DFT results

compound & symmetry & theory & elastic shear modulus [GPa] & Young's modulus of elasticity [GPa] \\
\hline
InAlO$_{3}$ & C2/c & DFT-r2SCAN & 74 & 193 \\
CaTi$_{3}$O$_{5}$ & P2$_{1}$/m & r2SCAN+U & 83 & 213 \\
V2Mo2O11 & P-1 & DFT-r2SCAN & 43 & 109 \\
Hf$_{3}$Ge & P4$_{2}$/n & DFT-r2SCAN & 69 & 175 \\
Li$_{2}$MgB$_{4}$C$_{4}$ & C2/c & r2SCAN+rVV10 & 123 & 295 \\
CsSc$_{4}$Ir$_{12}$Zn$_{2}$Sn$_{2}$ & P4/mmm & DFT-r2SCAN & 61 & 151 \\
Hf$_{3}$Pd$_{6}$In & P4/mmm & DFT-r2SCAN & 49 & 134 \\
A-lanthanum sesquioxide & - & DFT-r2SCAN & 43 & 115 \\
scandium orthotantalate (ScTaO$_{4}$) & P$\bar{4}$2$_{1}$m & DFT-r2SCAN & 106 & 272 \\
BeGaPTe & R3m & r2SCAN+rVV10 & 49 & 119 \\
ZrNiB2 & Cmcm & DFT-r2SCAN & 182 & 437 \\
TaV$_{2}$In$_{2}$C$_{2}$ & P$\bar{3}$m1 & DFT-PBEsol & 91 & 229 \\